We ran PBE+D3(BJ) on trigonal PbBi2Sb2Te7 (P3m1, trigonal) and found that its lattice constant a is 4.367 Å and its lattice constant c is 23.54 Å.

When orthorhombic YInN2 (Imm2, orthorhombic) is calculated with GGA-PBE, the lattice constant a is 4.849 Å, the lattice constant b is 4.852 Å and the lattice constant c is 19.04 Å.

When Sn substituting for In (site 4 of 4) in In2GaN3 (P3m1) (1 in 12) is calculated with GGA-PBEsol, the lattice constant a is 3.416 Å, the lattice constant c is 16.79 Å, the mean distance from the doped site to its 4 nearest neighbours is 2.070 Å and the change in volume per atom is 0.240 %.

In the lab, Si (Fd-3m) shows a = 5.431 Å (diamond cubic, 300 K) and a density of 2.33 g/cm³ (diamond type). We ran GGA-PBEsol on diamond cubic elemental silicon and found that its lattice constant a is 5.440 Å, its density is 2.317 g/cm³, its mean distance to the nearest neighbour is 2.356 Å and its shortest distance between two atoms other than H is 2.356 Å.

When monoclinic Fe4Ni (C2/m, monoclinic) is calculated with GGA-PBEsol, the lattice constant a is 11.61 Å, the lattice constant b is 3.976 Å, the lattice constant c is 2.429 Å, the density is 8.430 g/cm³, the mean distance to the nearest neighbour is 2.421 Å and the β of the conventional cell is 97.72 °.

We ran GGA-PBEsol on a Cd-for-Cu substitution (Cd_Cu) in cubic LiYCu4 (F-43m, cubic) (on 1 of 16 sublattice sites) and found that its lattice constant a is 7.122 Å, its mean distance from the doped site to its 6 nearest neighbours is 2.604 Å and its change in volume per atom is 3.138 %.

When a Cd-for-In substitution (Cd_In) in wurtzite indium mononitride (on 1 of 18 sublattice sites) is calculated with GGA-PBE, the lattice constant a is 3.584 Å, the lattice constant c is 5.806 Å, the mean distance from the doped site to its 4 nearest neighbours is 2.269 Å and the change in volume per atom is 0.335 %.

Experiment gives SiC (R3m) a = 3.08, c = 68 Å (27R). We ran GGA-PBEsol on 24R-carborundum and found that its lattice constant a is 3.079 Å and its lattice constant c is 60.40 Å.

We ran r²SCAN on a Si-for-In substitution (Si_In) in rhombohedral InAlN2 (R3m, rhombohedral) (on 1 of 7 sublattice sites) and found that its lattice constant a is 3.269 Å, its lattice constant c is 16.20 Å, its mean distance from the doped site to its 4 nearest neighbours is 1.771 Å and its change in volume per atom is -3.340 %.

When SnSTe (P3m1) is calculated with PBE+D3(BJ), the lattice constant a is 3.861 Å and the lattice constant c is 12.24 Å.

In experiments on In2O3 (R-3c), a = 5.487, c = 14.51 Å (α, corundum) and the density is 7.311 g/cm³ (hexagonal). We ran GGA-PBE on corundum-type In2O3 (R-3c) and found that its lattice constant a is 5.578 Å, its lattice constant c is 14.75 Å, its density is 6.960 g/cm³, its mean distance to the nearest neighbour is 2.156 Å and its shortest distance between two atoms is 2.156 Å.

We ran r²SCAN on a Ge-for-Ga substitution (Ge_Ga) (site 3 of 4) in monoclinic Ga4Al3Sb7 (Cm, monoclinic) (on 1 of 12 sublattice sites) and found that its lattice constant a is 7.571 Å, its lattice constant b is 4.373 Å, its lattice constant c is 24.92 Å, its mean distance from the doped site to its 4 nearest neighbours is 2.711 Å and its change in volume per atom is 0.776 %.

When a S-for-P substitution (S_P) (next to 6 Ru and 3 Sc) in hexagonal ScRuP (P-62m, hexagonal) (16.7% S substitution) is calculated with GGA-PBEsol, the lattice constant a is 6.446 Å, the lattice constant c is 3.643 Å, the mean distance from the doped site to its 9 nearest neighbours is 2.485 Å and the change in volume per atom is -0.151 %.

When WMoN (I41md) is calculated with GGA-PBEsol, the lattice constant a is 4.238 Å, the lattice constant c is 7.920 Å, the density is 13.72 g/cm³, the mean distance to the nearest neighbour is 2.088 Å and the shortest distance between two atoms is 2.087 Å.

We ran PBE+D3(BJ) on monoclinic TiPtSe3Te (Cm, monoclinic) and found that its lattice constant a is 13.40 Å, its lattice constant b is 3.624 Å, its lattice constant c is 6.119 Å, its density is 7.623 g/cm³, its mean distance to the nearest neighbour is 2.512 Å and its β of the conventional cell is 117.0 °.

We ran GGA-PBEsol on a Zn-for-In substitution (Zn_In) in α′-Ag3In (on 1 of 8 sublattice sites) and found that its lattice constant a is 4.121 Å, its mean distance from the doped site to its 12 nearest neighbours is 2.868 Å and its change in volume per atom is -1.084 %.

We ran GGA-PBEsol on a Zr-for-Hf substitution (Zr_Hf) in MoSi2-type Hf2Cu (I4/mmm, tetragonal) (doped with 25% zirconium and biaxially strained by -0.8% in the (001) plane) and found that its lattice constant a is 3.109 Å, its lattice constant c is 11.19 Å, its mean distance from the doped site to its 12 nearest neighbours is 2.997 Å and its change in volume per atom is 0.532 %.

We ran GGA-PBE on Pd substituting for Ni in La7Ni3 (P63mc) (8.33% Pd) and found that its lattice constant a is 10.12 Å, its lattice constant c is 6.500 Å, its mean distance from the doped site to its 6 nearest neighbours is 3.024 Å and its change in volume per atom is 0.677 %.

When N substituting for P in Al2PAs (P-4m2) (1 in 8) is calculated with GGA-PBEsol, the lattice constant a is 3.891 Å, the lattice constant c is 5.503 Å, the mean distance from the doped site to its 4 nearest neighbours is 1.997 Å and the change in volume per atom is -4.046 %.

When a Pb-for-In substitution (Pb_In) (site 3 of 3) in tetragonal La2CoIn8 (P4/mmm, tetragonal) (12.5% Pb substitution) is calculated with r²SCAN, the lattice constant a is 4.687 Å, the lattice constant c is 12.62 Å, the mean distance from the doped site to its 12 nearest neighbours is 3.392 Å and the change in volume per atom is 1.765 %.

In the lab, PbTe (Fm-3m) shows a = 6.46 Å (single crystal, 300 K) and a density of 8.219 g/cm³ (NaCl-type). When rock-salt lead monotelluride is calculated with GGA-PBEsol, the lattice constant a is 6.428 Å, the density is 8.373 g/cm³, the mean distance to the nearest neighbour is 3.214 Å and the shortest distance between two atoms is 3.214 Å.

We ran GGA-PBE on FeTeS (Pmn21) and found that its lattice constant a is 3.664 Å, its lattice constant b is 4.857 Å, its lattice constant c is 5.858 Å, its density is 6.865 g/cm³, its mean distance to the nearest neighbour is 2.367 Å and its shortest distance between two atoms is 2.305 Å.

When TiPt3SSe7 (Pm) is calculated with r2SCAN+D3(BJ), the lattice constant a is 6.205 Å, the lattice constant b is 3.645 Å and the lattice constant c is 11.41 Å.

We ran PBE+D3(BJ) on an As-for-Se substitution (As_Se) in hexagonal Sc2CuS3Se (P-6m2, hexagonal) (on 1 of 4 sublattice sites) and found that its lattice constant a is 3.755 Å, its lattice constant c is 11.80 Å, its mean distance from the doped site to its 6 nearest neighbours is 2.776 Å and its change in volume per atom is -1.352 %.